r²SCAN ΔSCF on r²SCAN+rVV10 geometries predicts that a Cl atom (bonded to 3 Ru of the surface) of the adsorbed product of the step HfCl4 → HfCl3* + Cl* on uncovered (0001) face of ruthenium (coverage 0.99 per nm²) (remark: its lab check passed, but had no case like this; the product may have lower forms) has a Cl 2p3/2 binding energy (referenced to the Fermi level, calibrated to one measured line) of 198.85 eV.

HSE06 ΔSCF on r²SCAN+rVV10 geometries predicts that a Cl atom (bonded to Mo) of intact adsorbed MoO2Cl2 on HfO₂(001) (monoclinic, fluorinated, bridging F: 7.6 nm⁻²) (coverage 0.95 per nm²) (remark: its lab check passed, but had no case like this; one of several forms of this termination; the surface is metastable, as it has a lower form; partly dissociated, with a bond stretched by over 18%) has a Cl 2p3/2 binding energy (referenced to the vacuum level of the adsorbate-free surface, calibrated to one measured line) of 205.06 eV.

r²SCAN ΔSCF on r²SCAN+rVV10 geometries gives a Cl atom (bonded to Si; Cl-Si 2.08 Å) of intact adsorbed SiMeCl3 on Al₂O₃ (amorphous, 7.2 surface OH per nm²) (coverage 0.90 per nm²) (remark: its lab check passed, but had no case like this; one small patch, and a learned potential made the glass; the surface is metastable, as it has a lower form; at best metastable, as a reacted form is lower; a bond of the surface opens) a Cl 2p3/2 binding energy (referenced to the vacuum level of the adsorbate-free surface, calibrated to one measured line) of 204.55 eV.

PBEsol ΔSCF on r²SCAN+rVV10 geometries gives a Cl atom (in Cl3H2HfO3Zr; bonded to Hf; accepting an H bond from O; one of 3 alike) of the adsorbed product of the step Zr-O-H* + HfCl4 → Zr-O-HfCl3* + HCl (earlier: ZrCl4 binds at O-H and loses Cl as HCl, then H2O replaces the grafted group's Cl with OH, releasing HCl (three times)) on α-cristobalite SiO₂(101) surface with 4.9 single silanol groups per nm² (coverage 0.61 per nm²) (remark: its lab check passed, but had no case like this; the product may have lower forms) a Cl 2p3/2 binding energy (referenced to the vacuum level of the adsorbate-free surface, calibrated to one measured line) of 204.72 eV.

r²SCAN ΔSCF on r²SCAN+rVV10 geometries predicts that a surface Cl atom (bonded to Si; level with the surface's top heavy atom; one of 9 alike) of β-Si3N4(0001) with 6.0 Cl and 6.0 NH per nm² (remark: its lab check passed, but had no case like this) has a binding energy Eb of the chlorine 2p3/2 level with respect to the vacuum level on a scale anchored to one measured peak of 205.13 eV.